First-principles data

At the r2SCAN+rVV10 level, monoclinic V<sub>2</sub>UO<sub>8</sub> (space group C2/m, monoclinic) (no spin) shows a calculated density of 5.55 g cm⁻³ and a crystal binding energy relative to isolated atoms of 6.25 eV per atom. In experiments on V2UO8 (orthorhombic, Pnma), the density is 4.43 g/cm³ (experimental density).
At the HSE level, monoclinic MoMgBa<sub>2</sub>N<sub>4</sub> (space group P2<sub>1</sub>, monoclinic) shows a theoretical smallest direct band-gap energy E<sub>g</sub>,dir of 3.68 eV.
According to r2SCAN+rVV10, monoclinic Hg<sub>3</sub>O<sub>2</sub>Cl<sub>2</sub> (space group P2<sub>1</sub>/c, monoclinic) has a calculated density of 8.61 g cm⁻³, a decomposition energy ΔE<sub>d</sub> (compound minus competing phases) of -2 meV per atom and a crystal binding energy relative to isolated atoms of 2.14 eV per atom. As measured, it has a density of 8.53 g/cm³ (black monoclinic).
At the PBEsol, from the optical spectrum level, C15 Laves phase Rh<sub>2</sub>Ba (wavelength: 633, thickness: 10) shows an intraband plasma energy ħω_p of 3.77 eV.